Calculated properties

formula & symmetry & case & functional & optical absorption threshold at 10 per micron [eV] & power reflection coefficient at 589 nm [%] & refractive index at 589 nm & imaginary refractive index (589 nm) & refractive index at 193 nm & imaginary refractive index (193 nm) \\
\hline
auric chloride & P2$_1$/c & ε$_{biax}$ = +1.5% in the (001) plane & rMS-RPBEl & 1.993 & 26.30 & 2.891 & 0.742 & 1.627 & 0.466 \\
Ga$_2$GeO$_5$ & Cmcm & - & DFT-r2SCAN & 4.837 & 9.911 & 1.919 & 0.000 & 2.192 & 0.383 \\